Calculated properties

When Cr on C's site in C (Fd-3m) (charge 0, spin 1, about Td symmetry, nucleus: C with 3 C at 1.50 to 1.51 Å and 1 Cr at 1.78 Å, 1.78 Å from the atom with the most spin, mean of 4 alike) is calculated with DD-PBE0 on HSE06 geometries, the isotropic HFCC for ¹³C is -17.7 MHz, the dipolar ¹³C hyperfine coupling constant T (A∥ = a_iso + 2T) is -0.42 MHz and the N↑ − N↓ in the atom's Voronoi cell is -0.024 electrons. We ran PBEsol on HSE06 geometries on vanadium incorporated on the silicon sublattice in 3C-CSi (F-43m) (3C polytype, charge -1, spin 1, about Td symmetry, nucleus: C with 3 Si at 1.85 Å and 1 V at 2.02 Å, 2.02 Å from the atom with the most spin, mean of 4 alike) (remark: not a gapped ground state in this method) and found that its isotropic HFCC for ¹³C is -7.74 MHz, its dipolar ¹³C hyperfine coupling constant T (A∥ = a_iso + 2T) is 0.14 MHz and its N↑ − N↓ in the atom's Voronoi cell is -0.003 electrons.